* m-hafnium(IV) oxide, Ca(Hf)–Nb(Hf) pair, charge -1: r2SCAN (remark: such values missed their lab check, which had only other elements) initial-state shift in Hf 4f core-electron binding energy (ΔCEBE) from its perfect-crystal value, for a single atom 3.6 Å from the defect center -0.42 eV, hafnium 4f initial-state core-level shift (CLS) in binding energy with respect to the pristine crystal, for the one atom with the lower value among 2 inequivalent types 4.4 Å from the center of the defect -0.37 eV, initial-state Hf 4f core-level binding energy shift relative to the pristine crystal for an atom 4.4 Å from the defect center (higher value of 2 inequivalent site types at that distance) -0.24 eV, initial-state shift in Hf 4f core-electron binding energy (ΔCEBE) from its perfect-crystal value, for a single atom 4.5 Å from the defect center -0.06 eV